First-principles data

Compound & Space group & Case & Functional & Remark & Result \\
\hline
GdHBr2 & P63/mmc & using the ErHBr2 cell parameters & r2SCAN+D3(BJ) & - & calculated band gap 3.15 eV \\
LaYNb2O8 & I-4 & - & SevenNet-0+D3(BJ) (machine-learned potential) & - & lowest optical phonon at the zone centre (negative if imaginary) 89.31 cm⁻¹ \\
CdMnSe2 & Pmm2 & - & r2SCAN meta-GGA & not the ground state & net moment 1.25 μB/atom \\
Zr4CoAg & P4/mmm & - & EAM (force field) & - & lowest optical phonon at the zone centre (negative if imaginary) 77.29 cm⁻¹ \\
WMoAl2 & Pmmm & - & HSE06 hybrid DFT & - & density of states within about 0.2 eV of the Fermi level 0.421 states/eV per atom \\
RhCuAl2 & P4/mmm & - & PBEsol+DMFT & - & largest lasting moment of a d shell in the paramagnet 0.049 μB; largest instantaneous moment of a d shell 1.099 μB; mass enhancement of the quasiparticles 1.043 \\
2H-vanadium ditelluride & - & - & rVV10 & - & net moment 0.31 μB/atom \\
HgMgZnS2Se & Pm & - & DFT (PBEsol) & - & mean electron mass 0.08 m_e \\
K3TaSeTe3 & R3m & uniaxial [1-100] strain of +2.4%, laterally clamped & DD-r2SCANH & - & calculated smallest direct gap 2.825 eV \\
Sc4SbS4 & I4/m & using the Sc4AsS4 cell parameters & r2SCAN meta-GGA & - & mean distance to the nearest neighbour 2.581 Å; mean distance from the Sb site to its 4 nearest neighbours 2.739 Å \\
Sc2In2AlN5 & R-3m & - & DFT (PBEsol) & - & bulk modulus 206 GPa \\
CuInSb & Fmmm & - & SG4 & - & volume 20.0 Å³/atom \\
Sn4Zn2S3Se3 & P3m1 & - & DFT-LDA & - & energy of formation -0.37 eV/atom \\
BaZnTe2O7 & Ama2 & (001) plane strained biaxially by -2% & HSE06 hybrid DFT & without LO-TO splitting & top optical phonon 830 cm-1 \\
RuSbAs & Pmn21 & - & PET-OMat-S (machine-learned potential) & - & energy of formation -0.27 eV/atom \\
Mg2Cd3S5 & I-4m2 & - & DFT (PBEsol) & - & elastic constant C33 70.27 GPa; elastic constant C44 26.56 GPa; Poisson's ratio (Hill average) 0.366; longitudinal speed of sound in a polycrystal 4.695 km/s; transverse speed of sound in a polycrystal 2.159 km/s; elastic Debye temperature 251.6 K \\
Ta2Nb3VN6 & P-6m2 & - & PET-OMat-S (machine-learned potential) & - & volume 10.5 Å³/atom \\
ZrScRu2Co4C2 & I4/mmm & - & MACE-MPA-0 (machine-learned potential) & - & energy of formation -0.28 eV/atom \\
HfPtNiGa & F-43m & - & DFT-LDA & doubtful: it includes the strain energy of another functional's geometry & energy of formation -0.73 eV/atom \\
Ba4MgTe5 & R-3m & - & DFT-LDA & - & hole mass (harmonic mean over directions) 0.358 m_e \\
FePdPt2 & P4/mmm & uniaxial [110] strain of +1.5%, laterally clamped & DFT (PBEsol) & without LO-TO splitting & top optical phonon 214 cm-1 \\
ZrIn2Al & I-4m2 & - & DFT (PBEsol) & - & bulk modulus 95 GPa \\
Mg4SnTe5 & Immm & - & r2SCAN meta-GGA & - & energy of formation -0.82 eV/atom \\
MoV2S6 & R-3 & - & HSE06 hybrid DFT & doubtful: it includes the strain energy of another functional's geometry & energy of formation -0.78 eV/atom \\
HfZrSn2O8 & Immm & - & r2SCAN meta-GGA & - & hole mass (harmonic mean over directions) 1.720 m_e; highest zone-centre vibration of the computed cell 771.6 cm⁻¹; energy of mixing from HfSnO4 and ZrSnO4 in the Cmmm structure 0.134 meV/atom \\
K2AuF & R-3m & - & DFT (PBEsol) & - & bulk modulus 20 GPa \\
Ga3AlP2As2 & Pmm2 & at 1 GPa & WC & - & calculated smallest direct gap 1.239 eV \\
Ca6Al3GaAs8 & P1 & - & GW (G₀W₀@r2SCAN) & - & calculated band gap 1.92 eV \\
RuRh2Pt & I4/mmm & - & MACE-MPA-0 (machine-learned potential) & - & volume 14.4 Å³/atom \\
Sc7InN8 & P4/mmm & - & HSE06 hybrid DFT & - & lattice constant a 3.186 Å; lattice constant c 18.07 Å; density 4.902 g/cm³; mean distance to the nearest neighbour 2.235 Å \\
Ba2TiGeO6 & Fm-3m & - & DFT (PBEsol) & - & Poisson's ratio (Hill average) 0.233; longitudinal speed of sound in a polycrystal 7.024 km/s; transverse speed of sound in a polycrystal 4.142 km/s; elastic Debye temperature 594.1 K \\
LaPd2Si & R-3m & - & DFT (PBEsol) & - & lowest optical phonon at the zone centre (negative if imaginary) 86.25 cm⁻¹ \\